DFT-LDA run on calcium-doped tetragonal Hf0.25Zr0.75O2 (space group P42/nmc) with Ca on 3.12% of its cation sites and compensating vacancies on 1.56% of its O sites, fully relaxed Zr24Hf7CaO63 supercell, one special quasi-random structure (remark: not checked against measurements) finished: mean electronic dielectric constant = 5.44
r2SCAN+rVV10 run on Pr-doped polar orthorhombic HfO2 (Pca2₁) with Pr on 12.5% of cation sites and charge-compensating vacancies on 3.12% of O sites, fully relaxed Hf28Pr4O62 supercell, one special quasi-random structure (remark: not checked against measurements; the polar phase is strongly distorted) finished: mean electronic dielectric constant = 4.65
DFT-LDA run on Ce-doped monoclinic ZrO2 (P21/c) with 3.12% of cation sites substituted, fully relaxed Zr31CeO64 supercell, one special quasi-random structure (remark: not checked against measurements) finished: mean electronic dielectric constant = 5.37
DFT-LDA run on t-Hf0.5Zr0.5O2 (P42/nmc) with 9.38% N on the anion sites and 4.69% compensating O vacancies (per O site), fully relaxed Hf16Zr16O55N6 supercell, one special quasi-random structure (remark: not checked against measurements) finished: mean electronic dielectric constant = 5.72
r2SCAN+rVV10 run on tetragonal (P42/nmc) HfO2 with Tb on 12.5% of the cation sites and compensating vacancies on 3.12% of the O sites, stress-free, one quasi-random Hf28Tb4O62 cell (remark: not checked against measurements; the tetragonal cell is distorted, and is tetragonal only on average; the cell is held, and may deform if free) finished: mean electronic dielectric constant = 4.66
DFT-LDA run on tetragonal (P42/nmc) ZrO2 with Dy on 18.8% of the cation sites and compensating vacancies on 4.69% of the O sites, stress-free, one quasi-random Zr26Dy6O61 cell (remark: not checked against measurements; the tetragonal cell is distorted, and is tetragonal only on average; nearer to cubic than to tetragonal) finished: mean electronic dielectric constant = 5.33
DFT (PBEsol) run on P42/nmc tetragonal HfO2 containing 3.12% barium and 6.25% niobium on the metal sites, fully relaxed Hf29Nb2BaO64 supercell, one special quasi-random structure (remark: not checked against measurements; the tetragonal cell is distorted, and is tetragonal only on average) finished: mean electronic dielectric constant = 5.29
r2SCAN meta-GGA run on tetragonal (P42/nmc) ZrO2, clamped to the polar phase's (011) plane at +2% biaxial strain, in its own lowest orientation (remark: not checked against measurements) finished: mean electronic dielectric constant = 4.99
r2SCAN+rVV10 run on tetragonal (P42/nmc) Hf0.5Zr0.5O2 with Sr on 3.12% of the cation sites and compensating vacancies on 1.56% of the O sites, stress-free, one quasi-random Zr16Hf15SrO63 cell (remark: not checked against measurements; the tetragonal cell is distorted, and is tetragonal only on average; the atoms moved further after the cell was relaxed, which leaves some stress) finished: mean electronic dielectric constant = 4.86
r2SCAN+rVV10 run on P42/nmc tetragonal Hf0.5Zr0.5O2 containing 12.5% lanthanum and 12.5% niobium on the metal sites, fully relaxed Hf12Zr12La4Nb4O64 supercell, one special quasi-random structure (remark: not checked against measurements; the tetragonal cell is distorted, and is tetragonal only on average) finished: mean electronic dielectric constant = 5.00
r2SCAN+rVV10 run on La,Si-codoped polar orthorhombic (Pca2_1) HfO2 with La on 6.25% and Si on 3.12% of the cation sites and compensating vacancies on 1.56% of the O sites, fully relaxed Hf29La2SiO63 supercell, one special quasi-random structure (remark: not checked against measurements; a more distorted form of the stress-free polar phase is lower) finished: mean electronic dielectric constant = 4.63
DFT (PBEsol) run on tetragonal P42/nmc Hf0.5Zr0.5O2, in-plane lattice fixed to the polar phase's (101) plane at +3% biaxial strain, most stable orientation of this phase, one Hf16Zr16O64 special quasirandom structure (remark: not checked against measurements; the tetragonal cell is distorted, and is tetragonal only on average) finished: mean electronic dielectric constant = 5.26